Simulation summary

compound, symmetry, case, functional, remark, result
YbCu₄Al₈, Immm, "neutral antisite Yb on the Cu sublattice (YbCu), 26-atom cell", DFT-PBEsol, doubtful: it relaxed to a cell whose proportions differ from the given one's by over 8%, density of states N(E) averaged over approximately EF ± 0.4 eV 0.699 states/eV per atom
InAl6P4As3, R3m, -, DFT-r2SCAN, -, lattice parameter along the a axis 3.975 angstrom; unit-cell edge length c 68.24 angstrom
Mo₃Co, Pm3̄n, -, DFT-PBEsol, -, Debye characteristic temperature from elastic data 471.4 K
VWGe₄, P4/mmm, -, DFT-PBEsol, -, E_f -0.14 eV atom⁻¹
UNi4Zn, F-43m, "Lu substituting for U, 1 in 4", PET-MAD-S 1.6 (machine-learned potential), -, ΔE_sub -0.59 eV
Cr₂As(001) surface, P4/nmm, 12.4 Å film, TASK, -, density of states N(E) averaged over approximately EF ± 0.2 eV 0.932 states/eV per atom; spin polarisation near the Fermi level 46.52 %; maximum atom-resolved spin moment 3.620 μ_B
rock-salt CeO(001) surface, -, 14.8 Å film, r2SCAN+D3(BJ), -, work function φ 2.35 eV
K2CuNbSe4, Fddd, "(010) surface, 10.0 Å film", HISS, -, E_vac − E_VBM 5.52 eV
AgCu5, Amm2, "(110) surface, 5.5 Å film", AM05, doubtful: it includes the strain energy of another functional's geometry, surface energy γ 1.94 J m-2
Mg2NiSi, P63/mmc, -, DFT-r2SCAN, -, density of states N(E) averaged over approximately EF ± 0.2 eV 0.327 states/eV per atom
MoPd5, Cmmm, "neutral Pd vacancy (site 2 of 3), 36-atom cell, Mo-rich", DFT-HSE06, doubtful: it includes the strain energy of another functional's geometry, ΔEf 1.66 eV
VSe₂, P6₃/mmc, "freestanding sheet, 4 layers", DFT (LDA), -, total magnetic moment per atom 0.13 μB per atom